Computed values

| compound | space group | theory | average imaginary part of the interband relative permittivity (800–2500 nm) |
|---|---|---|---|
| CaRh2Ga2B | P4/mmm | r²SCAN | 29 |
| Pd5Pt4Ag | P4/mmm | r²SCAN | 54 |
| Sc3RuAl2 | P4/mmm | r²SCAN | 18 |
| TlTi5Se8 | C2/m | r²SCAN | 13 |